Computed values

Ni2V2Si3Ge (P4mm) / DFT (r2SCAN) / D_calc 6.421 g/cm^3 / average nearest-neighbor distance 2.518 Å / lattice parameter a 2.624 Å / lattice constant c 14.13 Å / average distance from the V site to its 14 nearest neighbors 2.773 Å
Ta4WCr3N4 (Amm2, No. 38) / DFT (r2SCAN) / D_calc 13.62 g/cm^3 / average nearest-neighbor distance 2.120 Å / lattice parameter a 3.021 Å / b-axis lattice constant 6.031 Å / lattice constant c 14.98 Å / average distance from the Ta site to its 5 nearest neighbors 2.190 Å
MoVPt2S8 (P2) / r²SCAN+rVV10 / D_calc 5.852 g/cm^3 / average nearest-neighbor distance 2.332 Å / lattice parameter a 5.669 Å / b-axis lattice constant 6.666 Å / lattice constant c 5.958 Å / angle β between the conventional lattice vectors a and c 90.03 deg
ordered PtPdGe0.5Si1.5 (Pm, No. 6) / DFT (r2SCAN) / D_calc 10.32 g/cm^3 / average nearest-neighbor distance 2.442 Å / lattice parameter a 5.622 Å / b-axis lattice constant 3.575 Å / lattice constant c 6.085 Å / angle β between the conventional lattice vectors a and c 90.08 deg